{"formula": "Fe14CoNi", "sg": "I4/mmm", "xc": "WC", "remark": "doubtful: it includes the strain energy of another functional's geometry", "formation energy referenced to the P4/mmm phases of Fe7Co and Fe7Ni [meV/atom]": -0.150}